GGA-PBEsol gives the (10-11)[1-210] symmetric tilt grain boundary in AlB2-type TiB2 (remark: not checked against measurements) a W_sep (work of separation) of 3.98 J m-2.
optB88-vdW//rev-vdW-DF2 predicts that CH2C(O)CHC(CH2)O on CO-precovered Rh(111) (6.0 CO/nm²) (A = 1.01 nm²) (remark: the same calculation in rev-vdW-DF2 missed its lab check on clean surfaces) has a ΔEf (vs. CH4(g), H2O(g), H2(g)) of 4.68 eV and a coverage-induced change in adsorption energy from the clean surface (positive if weaker) of 0.29 eV.
RPBE//r2SCAN+rVV10 gives the removal of one surface atom as GaCl3(g) on structurally rearranged OH-functionalized amorphous InGaZnO4 surface following OH-to-Cl ligand exchange at 3.4 nm⁻² (cell area 1.16 nm²) (remark: not checked against measurements; a rebuilt layer, which a real surface needn't reach; an upper bound; one patch of a glass that a learned potential made) a removal energy of the most easily removed site found, with surface species providing any ligands of 3.82 eV.
r2SCAN-D4//ωB97X-D3(BJ) gives the gas-phase electron-impact dissociative ionization e + SiH(OH)3 → Si(OH)3⁺ + H + 2e (remark: not checked against measurements) a thermochemical threshold Eth(0 K) of 10.74 eV.
ωB97M-V/SMD//B3LYP-D4 predicts that the first transition state in the aqueous cleavage of the Si-O bond of Si(CH2Cl)(OH)2-OSiH3 (a cluster model of a low-k film or a silane's monolayer) by HF2⁻ (3 further explicit waters, etchant at 1 mol/L, associative path; at this point: Si-F forms and H transfer) has a Wiberg index of the scissile Si–O bond to the leaving group of 0.65, an intrinsic atomic orbital partial charge on the central silicon atom of 1.81 e, a q_IAO(leaving O) of -1.03 e and a forming-bond Si–F Wiberg index of 0.20.
r²SCAN predicts that an O atom (bonded to 1 In and 3 Zn; 3.46 Å from the defect) at interstitial H (charge -1; as a hydroxyl; nearest metals In at 2.3 Å, In at 2.7 Å, Zn at 2.8 Å, In at 2.8 Å and Zn at 3.0 Å) in amorphous In-Zn-O with In:Zn = 1:1 (remark: not checked against measurements; a learned potential made the glass; it may ionize in a larger cell; metals trap two of the electrons, and in HSE06 such forms are almost never as stable as charge +1; includes a lasting rearrangement of the glass; without the cell's charged background, about 0.2 eV higher per unit of positive charge; with the core hole its sign may differ) has an initial-state contribution to the O 1s binding energy shift from the average over O atoms in the defect-free film of 0.05 eV and a defect-induced initial-state shift in the O 1s binding energy of the same atom of 0.29 eV.
HSE gives an arsenic–gallium divacancy (V_As–V_Ga) in GaAs (charge +1, spin 1/2, about Cs symmetry, nucleus: As with 4 Ga at 2.45 to 2.47 Å, 4.08 Å from the atom with the most spin, mean of 2 alike) (remark: sensitive to the k-mesh; the isotropic part lacks core polarization; in a test radical the isotropic part was over 25% off the all-electron value) an isotropic hyperfine coupling to arsenic-75 of 14.7 MHz and a ⁷⁵As anisotropic HFCC (A∥ − A_iso)/2 of 18.8 MHz.
transition-state theory on HSE06-D3(BJ)//r2SCAN+rVV10 gives the reaction Si2H6(g) → SiH3* + SiH3* (dissociative adsorption) at the two atoms of one dimer (bare Si and bare Si) on otherwise Br-terminated Si(001)-(2×1) (surface supercell of 2.36 nm²) (remark: r2SCAN+rVV10 missed its lab check on barriers) a log10 of the reaction rate per free site in s⁻¹ from the gas at 1 Torr and 400 °C of 1.2, a log10 of the reaction rate per free site in s⁻¹ from the gas at 1 Torr and 600 °C of 1.2, a log10 of the reaction rate per free site in s⁻¹ from the gas at 1 Torr and 800 °C of 1.3, a log10 of the reaction rate per free site in s⁻¹ from the gas at 1 Torr and 1000 °C of 1.4, a log₁₀ of the first-order rate constant for reaction from the adsorbed state, in s⁻¹, at 400 °C of 6.9 and a log₁₀ of the first-order rate constant for reaction from the adsorbed state, in s⁻¹, at 600 °C of 8.1.
non-spin-polarized r2SCAN+rVV10//rev-vdW-DF2 in VASP gives the elementary step SiH2* + * → SiH* + H* on Ir(211) (remark: the same calculation in rev-vdW-DF2 missed its lab check; these minima needn't be the lowest) an ETS − E_min, with min the local minimum just before the transition state of 0.048 eV and an ETS − E(local minimum just after the TS) of 1.521 eV.
PBEsol + Landauer transport predicts that the P-doped (21-31) twin boundary in hcp Ru (interstitially segregated, 1.07 solute atoms per square nanometre) (remark: the same calculation in r2SCAN missed its lab check on pure metals' clean boundaries; may not be converged) has a RA_doped − RA_clean of 0.003 fΩ m², a resistance–area product (RA) of 0.770 fΩ m², an electron reflection coefficient R (mean) of 53.8 % and an areal Landauer conductance of 0.6982 ×10¹⁵ S/m².
optB88-vdW//r2SCAN+rVV10 predicts that the reaction MoO2Cl2 → MoOCl2* + O* at a full inhibitor layer of trichloro(propyl)silane (bound by Si(nPr)Cl3 → SiC3H7* + 3 Cl*; 2.0 per nm²) on pristine Mo(110) (supercell area of 1.54 nm²) (remark: not checked against measurements; the inhibitors move aside, over an unknown barrier) has an energy of the adsorbed products relative to the separated reactants of -1.38 eV.
PBE0-D3(BJ)/SMD//B3LYP-D4 gives Si-Si bond oxidation by peracetic acid in water (Si cluster model SiH(SiH3)(OH)-SiH3) (3 extra explicit H2O, [etchant] = 1 M, multistep oxidation pathway) (remark: this method missed its lab check) a Gibbs free energy barrier at 25 °C (largest rise from the reactants or any preceding minimum) of 75.3 kJ mol⁻¹ and a log10 k (Eyring, per bond, k in s⁻¹, 25 °C, 1 M etchant) of -0.4.
ωB97X-D3(BJ) predicts that gaseous SbCl⁺ (doublet, cation of: antimony monochloride) has a ZPE correction of 0.029 eV and a harmonic wave number ν̃_harm of 470 cm^-1.
r²SCAN predicts that a Se-on-O substitution (Se_O) in alpha-quartz SiO2 (μ_tot(q = +2) = 2 μB, μ_tot(q = +1) = 1 μB, q = +2 in a metastable atomic configuration) (remark: one vibration describes it poorly; such values missed their lab check) has an effective harmonic phonon energy of the q = +2 potential energy curve in the +2/+1 configuration coordinate diagram of 52 meV, a HR factor, q = +1, starting at the q = +2 geometry of 43 and an effective harmonic phonon energy of the q = +1 potential energy curve in the +2/+1 configuration coordinate diagram of 34 meV.
r2SCAN+rVV10//rev-vdW-DF2 predicts that the elementary step Al(CH3)2* + ScI3* → Al(CH3)2I* + ScI2* on Al/Sc-terminated Al3Sc(111) (remark: this method puts whole depositions too far uphill) has a surface reaction energy ΔE, each adsorbate in its own cell of 1.05 eV.
r2SCAN+rVV10//rev-vdW-DF2 predicts that the reaction Pt(CH3C(O)CHC(CH2)O)* → Pt* + CH3C(O)CHC(CH2)O* on Si-terminated PtSi(011) (axes b < a < c) (remark: the same calculation in rev-vdW-DF2 missed its lab check) has a forward barrier Ea,fwd, referenced to the adsorbed reactant of 0.32 eV.
ωB97M-V//ωB97X-D3(BJ) predicts that gaseous SiMe3(OPh) (name: trimethyl(phenoxy)silane) has an E(cation//cation) − E(cation//neutral) of -0.63 eV.
HSE predicts that a Ga dangling bond (backed by two Sb and one O) with added H near the interface of Al2O3 on Ga-terminated GaSb(001) (distance into GaSb from interface 1: 0.0 Å (upper cation-terminated (001) face of GaSb, Al2O3 overlayer)) (remark: one site in one model; a lower structure may be missing; not checked against measurements) has a passivation reaction energy relative to H2 molecules, with the Fermi level at GaSb midgap (negative if exothermic) of -0.46 eV.
r2SCAN + Boltzmann transport with a constant mean free path gives Cu2YSi2 (space group I4/mmm, no. 139) (r2SCAN-relaxed structure) (remark: not checked against measurements) a three-axis average of the transverse orbital MR at a field-mean free path product of 100 T nm of 0.73 %, a three-axis average of the transverse orbital MR at a field-mean free path product of 1000 T nm of 23 %, a three-axis-averaged longitudinal orbital magnetoresistance at Bλ = 100 T·nm of 0.58 % and a three-axis-averaged longitudinal orbital magnetoresistance at Bλ = 1000 T·nm of 20 %.
r²SCAN gives S segregant at the Ti-terminated Ir(111)/TiN(111) coincidence interface (most stable solute position, Γ = 1/1.02 atoms/nm², 16:13 interface supercell, twisted by 13.9°, TiN lattice strained 0.8% and 0.8%) (remark: an idealized interface, with no sites tried inside the TiN) a shortest S-Ir distance from the solute of 2.23 Å, a shortest S-Ti distance from the solute of 2.29 Å, a q_Bader of the S solute of -0.75 e, an on-site moment of the S solute by Hirshfeld population analysis of 0.00 Bohr magnetons and a S solute Voronoi volume of 14.6 Å3.
LAK on r2SCAN geometries gives an O atom (bonded to 4 In at 2.15 to 2.27 Å) in In2O3 in the amorphous phase (sample 3, generated by quenching, no defect introduced) (remark: such values missed their lab check; a learned potential made the glass) a ¹⁷O NMR quadrupolar coupling parameter C_Q of -1.64 MHz.
DLPNO-CCSD(T)/CBS//B3LYP-D4 plus ωB97M-V/SMD solvation predicts that the aqueous cleavage of the Si-Sn bond of SiH2(OH)-SnH3 (a cluster model of SiGeSn) by OH⁻ (3 further explicit waters, etchant at 1 mol/L, associative path) (remark: this method missed its lab check) has a Gibbs free energy change from the separated reactants to the product complex at 25 °C of -84.0 kJ mol⁻¹.
r²SCAN predicts that an O atom (bonded to 3 In and 1 Zn; 2.63 Å from the defect) at an O vacancy holding two H (charge +2; as one H on metal and a hydroxyl; the missing O was bonded to 3 In and 1 Zn; nearest metals Zn at 1.9 Å, In at 2.1 Å, In at 2.2 Å, In at 2.4 Å and In at 3.6 Å) in amorphous multicomponent oxide with In, Ga and Zn cations in a mole ratio of 4:1:1 (remark: such values missed their lab check; a learned potential made the glass) has a ¹⁷O NMR quadrupolar coupling parameter C_Q of 5.06 MHz and an asymmetry parameter η of the electric field gradient tensor of 0.31.
rev-vdW-DF2 predicts that the reaction (CH3)3CNH* → CH3C(CH3)NH* + CH3* on N/Ti-terminated TiN(100) (remark: this method missed its lab check) has a forward barrier Ea,fwd, referenced to the adsorbed reactant of 1.54 eV.